First-principles data

| compound | symmetry | system | theory | result |
|---|---|---|---|---|
| Mg2IrSn | P42/mnm | - | HSE | computed band gap 0.00 eV |
| ScZr2 | P6/mmm | - | GGA-PBEsol | energy of formation -0.03 eV per atom |
| HfGaSb (100) | Fdd2 | - | r2SCAN+rVV10 | surface energy 1.52 J/m² |
| NiSeO4 | Cmcm | temperature: 300 | Boltzmann equation in PET-OMat, on a structure that the potential relaxed and DFT didn't | share of the lattice thermal conductivity that is tunnelling between modes at 300 K by the Boltzmann equation in a learned potential 2.93 %; share of the heat-carrying phonons' scattering that is by four-phonon collisions at 300 K by the Boltzmann equation in a learned potential 5.0 %; free path beyond which half of the heat is carried at 300 K by the Boltzmann equation in a learned potential 28.6 nm; lattice thermal conductivity along a at 300 K by the Boltzmann equation in a learned potential 9.57 W/(m K); lattice thermal conductivity along b at 300 K by the Boltzmann equation in a learned potential 7.59 W/(m K); lattice thermal conductivity along c at 300 K by the Boltzmann equation in a learned potential 6.57 W/(m K) |
| ZrGeO4 | I41/amd | - | r²SCAN | share of the positive part of the expansion at 300 K that modes with a negative Grüneisen parameter cancel, by r2SCAN 26 %; mean linear thermal expansion at 300 K in the full quasi-harmonic approximation by r2SCAN 2.7 10⁻⁶/K |
| CsKI2 | Fd-3m | - | r2SCAN+rVV10 | density 3.58 g/cm³; energy above competing phases 28 meV/atom; cohesive energy 2.87 eV/atom |
| orthorhombic Bi2SiO5 | Cmc21 | - | r2SCAN+rVV10 | energy of formation -2.05 eV per atom |
| ScAl2N3 | Cmc21 | - | an optimally tuned hybrid | computed band gap 4.72 eV |
| Sm4Ni10As7 | P-6 | - | r2SCAN+rVV10 | density 8.77 g/cm³; energy above competing phases -4 meV/atom; states at Fermi level 0.65 per eV per atom |
| Ta4ReSi3 | I4/mcm | - | GGA-PBEsol | energy of formation -0.60 eV per atom |
| BaAgInTe2 | R3m | - | r²SCAN | bulk modulus 32 GPa |
| K3Mo2O7Br | P63/mmc | - | r2SCAN+rVV10 | density 3.29 g/cm³; energy above competing phases 98 meV/atom; cohesive energy 4.91 eV/atom |
| In4Ga3Al3O12N2 | P-6m2 | - | r²SCAN | density 6.03 g/cm³; energy above competing phases 36 meV/atom; cohesive energy 5.12 eV/atom |
| La2Ti4O11 | P63 | - | HSE | computed band gap 3.86 eV |
| Ta4CrSi3 | I4/mcm | non-spin-polarized | r²SCAN | computed band gap 0.00 eV |
| InGa3N4 | Cmc21 | - | r²SCAN | density 6.38 g/cm³; energy above competing phases 38 meV/atom; cohesive energy 4.21 eV/atom |
| FeCoAl | P3m1 | (10-10) surface | r²SCAN | surface energy 2.40 J/m² |
| TaReB (001) | Pmma | - | r²SCAN | work function 4.98 eV |
| NiPt7Si4 | P-42m | - | r²SCAN | net moment 0.00 μB per atom |
| Al5Si3 | Pmma | - | r²SCAN | volume 17.6 Å³ per atom |
| KTaSe3 | P63/mmc | - | r2SCAN+rVV10 | computed band gap 0.00 eV |
| CdSb2Te4 | R-3m | temperature: 600, bands: hse06, carriers: holes, doping: 19 | perturbation theory (r2SCAN) | electronic permittivity, as AMSET was given it 26.6 |
| Mg4ZnS5 | P3m1 | - | HSE | computed least direct gap 2.98 eV; density 2.93 g/cm³; energy above competing phases 68 meV/atom |
| Sr2Mg4InGa2AlN8 | P2/m | - | r²SCAN | net moment 0.00 μB per atom |
| DyGa3 | R-3m | - | r²SCAN | density 8.17 g/cm³; energy above competing phases 10 meV/atom; states at Fermi level 0.27 per eV per atom |
| AuAlSnTe4 | C2 | - | strained cells' stresses (r2SCAN+rVV10) | longitudinal modulus, as AMSET was given it 32 GPa |
| Be3MoN4 | P-43m | - | HSE | computed band gap 3.88 eV |
| CuBe3GaO5 | P3m1 | - | r²SCAN | electronic permittivity 4.26; lowest optical vibration at Γ 44 cm⁻¹; highest vibration at Γ, with the longitudinal shift 1077 cm⁻¹; mean frequency of the polar vibrations 518 cm⁻¹ |
| KMn2FeO6 | Cmcm | temperature: 300 | r2SCAN+U | share of the heat-carrying phonons' scattering that is by four-phonon collisions at 300 K by the Boltzmann equation in r2SCAN+U 12.2 %; free path beyond which half of the heat is carried at 300 K by the Boltzmann equation in r2SCAN+U 21.3 nm |
| Mg5Hf9N14 | C2/m | - | r²SCAN | bulk modulus 227 GPa |
| Zn2Si7P2S | P-4m2 | - | HSE | computed least direct gap 0.82 eV; density 2.94 g/cm³ |
| NiCu3Be4 (114) | I4/mmm | non-spin-polarized | r²SCAN | work function 5.12 eV |